{"formula": "amorphous SiO2 with 4.1 OH per nm²", "case": "tris(dimethylamino)silane adsorbed, 1.45 nm² cell", "xc": "rev-vdW-DF2//r2SCAN+rVV10", "remark": "not checked against measurements; one patch of a glass that a learned potential made; the slab has a lower form", "molecular ΔE_ads (negative for binding) [eV]": -1.20}
{"formula": "bare W(110)", "case": "trimethylaluminium adsorbed on a full inhibitor layer of butanethiol (bound by BuSH → C4H9* + S* + ½ H2; 2.7 per nm²), 1.48 nm² cell", "xc": "rev-vdW-DF2//r2SCAN+rVV10", "remark": "not checked against measurements", "molecular ΔE_ads (negative for binding) [eV]": -0.84}
{"formula": "amorphous Si₃N₄ with 4.3×10¹⁴ cm⁻² NH₂ and 4.3×10¹⁴ cm⁻² NH", "case": "(1-ethyl-1,4-cyclohexadiene)(ethylbenzene)ruthenium adsorbed on a full inhibitor layer of acetylacetone (enol) (bound by Hacac + NH2* → C5H7O2* + NH3; 3.4 per nm²), less one molecule per cell,, 1.16 nm² supercell", "xc": "rev-vdW-DF2//r2SCAN+rVV10", "remark": "not checked against measurements; one patch of a glass that a learned potential made; the slab has a lower form", "molecular ΔE_ads (negative for binding) [eV]": -0.72}
{"formula": "bare ruthenium(0001)", "case": "isopropoxodimethylaluminium adsorbed on a full inhibitor layer of acetic acid (bound by AcOH → C2H3O2* + ½ H2; 7.6 per nm²), less one molecule per cell,, 1.57 nm² supercell", "xc": "rev-vdW-DF2//r2SCAN+rVV10", "remark": "not checked against measurements; the inhibitors move aside, over an unknown barrier", "molecular ΔE_ads (negative for binding) [eV]": -0.73}
{"formula": "clean (100) surface of TiN", "case": "MoO2Br2 adsorbed on a full inhibitor layer of acetylacetone (enol) (bound by Hacac → C5H7O2* + ½ H2; 3.4 per nm²), less one molecule per cell,, 1.78 nm² supercell", "xc": "rev-vdW-DF2//r2SCAN+rVV10", "remark": "not checked against measurements; the adsorbed precursor is ionized, so this holds only at about one per cell", "molecular ΔE_ads (negative for binding) [eV]": -0.87}
{"formula": "amorphous Al2O3 with 7.2 OH per nm²", "case": "bis(cyclopentadienyl)dihydridomolybdenum adsorbed on a full inhibitor layer of bis(dimethylamino)dimethylsilane (bound by SiMe2(NMe2)2 + H* → SiC4H12N* + C2H7N; 1.8 per nm²), less one molecule per cell,, 1.11 nm² cell", "xc": "ωB97M-V//r2SCAN+rVV10", "remark": "not checked against measurements; one patch of a glass that a learned potential made; the slab has a lower form", "molecular ΔE_ads (negative for binding) [eV]": -1.24}